Calculated properties

1. RbK2YI6 (R-3): rMS-RPBEl energy relative to the composition-weighted average of Rb3YI6 and K3YI6 in their R-3 forms 0.661 meV per atom